| crystal | space group | theory | formation energy [eV/atom] |
|---|---|---|---|
| monoclinic NiCrTe2 | P2_1/c, no. 14 | r2SCAN+rVV10 | -0.26 |